Hg3ZnSe4 (space group Amm2, orthorhombic)
functional: LDA
highest zone-centre vibration of the computed cell: 210.3 cm⁻¹
energy of mixing from HgSe and ZnSe in the P42/mnm structure: 18.05 meV/atom

strontium disulfide (space group C2/c, monoclinic), lattice parameters set to CaS2 values
functional: r²SCAN
highest zone-centre vibration of the computed cell: 474.3 cm⁻¹